First-principles data

When tetragonal Ni₂BiBr (P4̄m2, tetragonal) is calculated with LDA (VWN), the average DOS within approximately ±0.2 eV of the Fermi level is 0.573 states/eV per atom and the Fermi velocity averaged over the Fermi surface is 1.608 10⁵ m/s.
We ran PBEsol on cubic TaNbCo₄ (F4̄3m, cubic) (spin-paired calculation) and found that its average DOS within approximately ±0.2 eV of the Fermi level is 1.526 states/eV per atom and its relative energy (reference: run with ferromagnetic initial moments) is 0.57 meV per Co atom.
When GeSi2C2Sn (Imm2) (-0.5% uniaxial strain along [010]) is calculated with optB88-vdW, the average DOS within approximately ±0.2 eV of the Fermi level is 0.254 states/eV per atom.
When an atomically thin sheet of Mo₂SeTe₃ (biaxial in-plane strain ε = +3%) is calculated with rSCAN, the average DOS within approximately ±0.2 eV of the Fermi level is 0.274 states/eV per atom.
When rhombohedral MgSi₂ (R3̄m, rhombohedral) (uniaxially strained by +1.6% along [0001]) is calculated with r2SCAN, the average DOS within approximately ±0.2 eV of the Fermi level is 0.243 states/eV per atom and the Fermi velocity averaged over the Fermi surface is 7.757 10⁵ m/s.
When tetragonal Nb₂CN (P4/nmm, tetragonal) (+4.5% strain along the [001] axis, no transverse cell relaxation) is calculated with AM05, the average DOS within approximately ±0.2 eV of the Fermi level is 0.484 states/eV per atom.
When Nb2MnB2 (P4/mbm) (spins ferromagnetic) is calculated with LDA, the average DOS within approximately ±0.2 eV of the Fermi level is 0.577 states/eV per atom, the spin polarisation near the Fermi level is 21.01 % and the maximum atom-resolved spin moment is 0.326 μ_B.
When cubic AgCu₂In (F4̄3m, cubic) (under 2 GPa) is calculated with r2SCAN+SOC, the average DOS within approximately ±0.2 eV of the Fermi level is 0.253 states/eV per atom and the Fermi velocity averaged over the Fermi surface is 13.41 10⁵ m/s.
When an atomically thin sheet of tantalum disulphide (TaS₂) (biaxial in-plane strain ε = +0.75%) is calculated with revPBE+SOC, the average DOS within approximately ±0.2 eV of the Fermi level is 0.515 states/eV per atom.
When tetragonal Li₄VO₄ (I4̄, tetragonal) is calculated with PBEsol, the average DOS within approximately ±0.2 eV of the Fermi level is 0.483 states/eV per atom, the spin polarisation near the Fermi level is 99.59 % and the maximum atom-resolved spin moment is 0.853 μ_B.
When rhombohedral Cd₄SeTe₃ (R3̄m, rhombohedral) is calculated with PW91, the average DOS within approximately ±0.2 eV of the Fermi level is 0.353 states/eV per atom.
We ran LDA on tetragonal TiMoRh₃Co₃ (P4mm, tetragonal) (+1.6% biaxial strain parallel to (001), zero out-of-plane strain) and found that its average DOS within approximately ±0.2 eV of the Fermi level is 0.894 states/eV per atom.